According to r2SCAN, CaLa₂Au₃ [Cmmm, no. 65] has an interband ε2 (0.5 eV) of 61, an interband ε2 (0.75 eV) of 40, an interband ε2 (1 eV) of 26, an interband ε2 (1.25 eV) of 17, an interband ε2 (1.5 eV) of 13 and an interband ε2 (2 eV) of 13.

According to r2SCAN, Sr2Ni2In [C2/c] has an interband ε2 (3 eV) of 9.0 and an interband ε2 (5 eV) of 2.9.

According to r2SCAN, WNi₂ [Immm, no. 71] has an interband ε2 (3 eV) of 27 and an interband ε2 (5 eV) of 13.

According to r2SCAN, Sr₂MgAg₄In₃ [P4̄m2, no. 115] has an interband ε2 (0.5 eV) of 80, an interband ε2 (0.75 eV) of 35, an interband ε2 (1 eV) of 25, an interband ε2 (1.25 eV) of 20, an interband ε2 (1.5 eV) of 21 and an interband ε2 (2 eV) of 8.2.

At the r2SCAN level, Hf₂CuP [P2₁/m, no. 11] shows an interband ε2 (3 eV) of 13 and an interband ε2 (5 eV) of 11.

At the r2SCAN level, La₂PdAu₂ [C2/m, no. 12] shows an interband ε2 (3 eV) of 10 and an interband ε2 (5 eV) of 6.6.

At the r2SCAN level, Sc₆SiAs₂Se₃ [C2/m, no. 12] shows an interband ε2 (0.5 eV) of 1.7, an interband ε2 (0.75 eV) of 1.1, an interband ε2 (1 eV) of 3.0, an interband ε2 (1.25 eV) of 5.6, an interband ε2 (1.5 eV) of 7.1 and an interband ε2 (2 eV) of 10.

According to r2SCAN, In8GaSn2 [Immm] has an interband ε2 (0.5 eV) of 230, an interband ε2 (0.75 eV) of 136, an interband ε2 (1 eV) of 87, an interband ε2 (1.25 eV) of 59, an interband ε2 (1.5 eV) of 41 and an interband ε2 (2 eV) of 21.

At the r2SCAN level, LaPd2In5 [Immm] shows an interband ε2 (3 eV) of 13 and an interband ε2 (5 eV) of 6.2.

According to r2SCAN, La7Ni3 [P63mc] has an interband ε2 (0.5 eV) of 121, an interband ε2 (0.75 eV) of 77, an interband ε2 (1 eV) of 53, an interband ε2 (1.25 eV) of 40, an interband ε2 (1.5 eV) of 29 and an interband ε2 (2 eV) of 21.

At the r²SCAN+rVV10 level, K₃Po₂S [P6̄2m, no. 189] shows an interband ε2 (3 eV) of 0.21 and an interband ε2 (5 eV) of 3.9.

According to r2SCAN, Hf₄Ni₃Pt [Pmm2, no. 25] has an interband ε2 (0.5 eV) of 59, an interband ε2 (0.75 eV) of 58, an interband ε2 (1 eV) of 45, an interband ε2 (1.25 eV) of 33, an interband ε2 (1.5 eV) of 27 and an interband ε2 (2 eV) of 17.